{"formula": "B2 Lu1 Y1", "sg": "P-1", "xc": "PBEsol", "E_form [eV per atom]": -0.4}
{"formula": "Cs1 Na1 O3 Sn2", "sg": "C2", "xc": "r²SCAN", "E_form [eV per atom]": -1.5}
{"formula": "Al1 Ba1 Sc1", "sg": "I4/mmm", "xc": "r2SCAN+SOC", "E_form [eV per atom]": -0.2}
{"formula": "S4 Se2 Ti3", "sg": "P3m1", "xc": "r2SCAN+D3(BJ)", "E_form [eV per atom]": -1.5}
{"formula": "S3 Te1 Ti2", "sg": "P3m1", "xc": "r2SCAN+rVV10", "E_form [eV per atom]": -1.4}
{"formula": "GaAl6N4As3", "sg": "R3m", "xc": "SCAN+rVV10", "remark": "doubtful: it includes the strain energy of another functional's geometry", "E_form [eV per atom]": -0.6}
{"formula": "Ge3 Pb3 S2 Se2 Te2", "sg": "Cm", "xc": "r²SCAN", "E_form [eV per atom]": -0.3}
{"formula": "AgMg3Zn2", "sg": "Amm2", "xc": "vdW-DF3-opt2", "E_form [eV per atom]": -0.1}